DFT results

At the DFT (r2SCAN) level, NiAs2 in C2/c shows a Voigt–Reuss–Hill shear modulus of 54.04 GPa, a polycrystalline Young's modulus (Hill) of 134.9 GPa, an isotropic Poisson ratio (VRH) of 0.248, a longitudinal wave velocity of the polycrystalline aggregate of 4.965 km/s and a transverse acoustic velocity vT in polycrystalline form of 2.874 km/s. At the DFT (PBEsol) level, chalcopyrite MgSiAs2 in I-42d shows a Voigt–Reuss–Hill shear modulus of 27.00 GPa, a polycrystalline Young's modulus (Hill) of 70.82 GPa, an elastic stiffness constant C11 of 99.44 GPa, an elastic stiffness constant C12 of 45.91 GPa, an elastic stiffness constant C13 of 53.21 GPa and an elastic stiffness constant C33 of 68.04 GPa. According to SevenNet-0 (machine-learned potential), Ir3CuAl4 in P4/mmm has a Voigt–Reuss–Hill shear modulus of 27.68 GPa, a polycrystalline Young's modulus (Hill) of 79.00 GPa, an elastic stiffness constant C11 of 209.2 GPa, an elastic stiffness constant C12 of 181.0 GPa, an elastic stiffness constant C13 of 166.0 GPa and an elastic stiffness constant C33 of 190.9 GPa. At the SevenNet-l3i5 (machine-learned potential) level, BaCaOS in P6_3mc shows a Voigt–Reuss–Hill shear modulus of 16.56 GPa, a polycrystalline Young's modulus (Hill) of 44.37 GPa, an elastic stiffness constant C11 of 67.23 GPa, an elastic stiffness constant C12 of 31.71 GPa, an elastic stiffness constant C13 of 38.64 GPa and an elastic stiffness constant C33 of 63.25 GPa. According to PET-MAD-S 1.6 (machine-learned potential), KAuI2 in P63/mmc (remark: doubtful: it relaxed to a cell whose proportions differ from the given one's by over 8%) has a Voigt–Reuss–Hill shear modulus of 1.98 GPa, a polycrystalline Young's modulus (Hill) of 5.49 GPa, an elastic stiffness constant C11 of 8.99 GPa, an elastic stiffness constant C12 of 4.54 GPa, an elastic stiffness constant C13 of 10.32 GPa and an elastic stiffness constant C33 of 24.82 GPa. According to SevenNet-l3i5 (machine-learned potential), B4PAsSb2 in I-42m has a Voigt–Reuss–Hill shear modulus of 75.06 GPa, a polycrystalline Young's modulus (Hill) of 190.6 GPa, an elastic stiffness constant C11 of 210.2 GPa, an elastic stiffness constant C12 of 98.66 GPa, an elastic stiffness constant C13 of 102.2 GPa and an elastic stiffness constant C33 of 215.1 GPa. At the MACE-MPA-0 (machine-learned potential) level, TiRhCuGa in F-43m shows a Voigt–Reuss–Hill shear modulus of 32.34 GPa, a polycrystalline Young's modulus (Hill) of 90.82 GPa, an elastic stiffness constant C11 of 167.7 GPa, an elastic stiffness constant C12 of 152.6 GPa, an elastic stiffness constant C44 of 75.33 GPa and an isotropic Poisson ratio (VRH) of 0.404. At the PET-OMat-S (machine-learned potential) level, Li2MgZnN2 in R3m shows a Voigt–Reuss–Hill shear modulus of 79.49 GPa, a polycrystalline Young's modulus (Hill) of 190.6 GPa, an elastic stiffness constant C11 of 206.8 GPa, an elastic stiffness constant C12 of 47.17 GPa, an elastic stiffness constant C13 of 62.91 GPa and an elastic stiffness constant C33 of 190.7 GPa. At the PET-OMAD-S (machine-learned potential) level, Ca2Mg2SiGe5 in Pm shows a Voigt–Reuss–Hill shear modulus of 15.05 GPa, a polycrystalline Young's modulus (Hill) of 40.79 GPa, a maximum phonon frequency at Γ (simulation cell) of 353.2 cm^-1, an energy of mixing ΔE_mix (reference states: CaMgSi3 and CaMgGe3, both in space group Pmn21) of -18.18 meV/atom, an isotropic Poisson ratio (VRH) of 0.355 and a longitudinal wave velocity of the polycrystalline aggregate of 4.279 km/s. At the MACE-MPA-0 (machine-learned potential) level, LaPt2CuSi2 in P-3m1 shows a Voigt–Reuss–Hill shear modulus of 25.71 GPa, a polycrystalline Young's modulus (Hill) of 72.14 GPa, an elastic stiffness constant C11 of 216.9 GPa, an elastic stiffness constant C12 of 125.8 GPa, an elastic stiffness constant C13 of 75.38 GPa and an elastic stiffness constant C33 of 159.2 GPa. According to MACE-MPA-0 (machine-learned potential), MgCd2Bi2 in P-3m1 has a Voigt–Reuss–Hill shear modulus of 12.30 GPa, a polycrystalline Young's modulus (Hill) of 33.12 GPa, an elastic stiffness constant C11 of 51.05 GPa, an elastic stiffness constant C12 of 32.42 GPa, an elastic stiffness constant C13 of 24.77 GPa and an elastic stiffness constant C33 of 58.69 GPa. According to MACE-MPA-0 (machine-learned potential), Nb6C2N in P312 has a Voigt–Reuss–Hill shear modulus of 77.64 GPa, a polycrystalline Young's modulus (Hill) of 211.0 GPa, a maximum phonon frequency at Γ (simulation cell) of 558.1 cm^-1, an energy of mixing ΔE_mix (reference states: Nb2N and Nb2C, both in space group P-31m) of 22.18 meV/atom, an isotropic Poisson ratio (VRH) of 0.359 and a longitudinal wave velocity of the polycrystalline aggregate of 6.715 km/s. According to DFT (PBEsol), TaV3O10 in P1 has a Voigt–Reuss–Hill shear modulus of 65.77 GPa, a polycrystalline Young's modulus (Hill) of 166.0 GPa, a maximum phonon frequency at Γ (simulation cell) of 964.5 cm^-1, an energy of mixing ΔE_mix (reference states: Ta2O5 and V2O5, both in space group C2/c) of 7.889 meV/atom, an isotropic Poisson ratio (VRH) of 0.262 and a longitudinal wave velocity of the polycrystalline aggregate of 6.098 km/s. At the PET-OMAD-S+D3(BJ) (machine-learned potential) level, CdSbCl in P21/m (remark: doubtful: this method may have relaxed the cell to another structure than the given one) shows a Voigt–Reuss–Hill shear modulus of 14.63 GPa and a polycrystalline Young's modulus (Hill) of 38.34 GPa. At the PET-OMat-S (machine-learned potential) level, RhIn2 in P4/mmm shows a Voigt–Reuss–Hill shear modulus of 34.76 GPa, a polycrystalline Young's modulus (Hill) of 91.82 GPa, an elastic stiffness constant C11 of 146.3 GPa, an elastic stiffness constant C12 of 30.91 GPa, an elastic stiffness constant C13 of 66.90 GPa and an elastic stiffness constant C33 of 154.3 GPa. At the MACE-MPA-0+D3(BJ) (machine-learned potential) level, GaTaO4 in F-43m shows a Voigt–Reuss–Hill shear modulus of 15.83 GPa, a polycrystalline Young's modulus (Hill) of 44.58 GPa, an isotropic Poisson ratio (VRH) of 0.408, a longitudinal wave velocity of the polycrystalline aggregate of 5.463 km/s, a transverse acoustic velocity vT in polycrystalline form of 2.154 km/s and a Debye temperature ΘD from the average sound velocity of 246.8 K. According to DFT (r2SCAN), cubic RuTe2 (at 2 GPa) has a Voigt–Reuss–Hill shear modulus of 88.58 GPa, a polycrystalline Young's modulus (Hill) of 216.8 GPa, an elastic stiffness constant C11 of 281.4 GPa, an elastic stiffness constant C12 of 55.25 GPa and an elastic stiffness constant C44 of 75.20 GPa. According to MACE-MPA-0 (machine-learned potential), Ta2Nb3CN4 in P3m1 has a Voigt–Reuss–Hill shear modulus of 136.0 GPa, a polycrystalline Young's modulus (Hill) of 362.0 GPa, an elastic stiffness constant C11 of 587.6 GPa, an elastic stiffness constant C12 of 264.5 GPa, an elastic stiffness constant C13 of 215.9 GPa and an elastic stiffness constant C33 of 643.9 GPa. At the MACE-MPA-0 (machine-learned potential) level, TlSb2O4Br in P4/mmm shows a Voigt–Reuss–Hill shear modulus of 25.54 GPa, a polycrystalline Young's modulus (Hill) of 66.64 GPa, an elastic stiffness constant C11 of 155.0 GPa, an elastic stiffness constant C12 of 103.1 GPa, an elastic stiffness constant C13 of 21.74 GPa and an elastic stiffness constant C33 of 45.90 GPa. At the PET-OMat-S (machine-learned potential) level, MgAs2 in I4_122 shows a Voigt–Reuss–Hill shear modulus of 15.29 GPa, a polycrystalline Young's modulus (Hill) of 40.17 GPa, an elastic stiffness constant C11 of 41.95 GPa, an elastic stiffness constant C12 of 32.39 GPa, an elastic stiffness constant C13 of 27.65 GPa and an elastic stiffness constant C33 of 69.00 GPa. According to DFT (PBEsol), Fr2NaGaCl6 in Fm-3m has a Voigt–Reuss–Hill shear modulus of 12.58 GPa, a polycrystalline Young's modulus (Hill) of 31.75 GPa, an elastic stiffness constant C11 of 39.50 GPa, an elastic stiffness constant C12 of 13.55 GPa, an elastic stiffness constant C44 of 12.33 GPa and a maximum phonon frequency at Γ (simulation cell) of 280.0 cm^-1. According to PET-OMat-S (machine-learned potential), Cu2Al2Te3S in C2 has a Voigt–Reuss–Hill shear modulus of 24.52 GPa, a polycrystalline Young's modulus (Hill) of 64.20 GPa, an isotropic Poisson ratio (VRH) of 0.309, a longitudinal wave velocity of the polycrystalline aggregate of 4.265 km/s, a transverse acoustic velocity vT in polycrystalline form of 2.241 km/s and a Debye temperature ΘD from the average sound velocity of 254.1 K. According to PET-MAD-S 1.6 (machine-learned potential), Ba2SrSb2 in P-3m1 has a Voigt–Reuss–Hill shear modulus of 15.97 GPa, a polycrystalline Young's modulus (Hill) of 40.52 GPa, an elastic stiffness constant C11 of 55.08 GPa, an elastic stiffness constant C12 of 24.35 GPa, an elastic stiffness constant C13 of 16.32 GPa and an elastic stiffness constant C33 of 42.90 GPa. According to PET-OMAD-S (machine-learned potential), La3Bi2S in Immm has a Voigt–Reuss–Hill shear modulus of 22.95 GPa, a polycrystalline Young's modulus (Hill) of 60.49 GPa, an isotropic Poisson ratio (VRH) of 0.318, a longitudinal wave velocity of the polycrystalline aggregate of 3.373 km/s, a transverse acoustic velocity vT in polycrystalline form of 1.743 km/s and a Debye temperature ΘD from the average sound velocity of 183.5 K.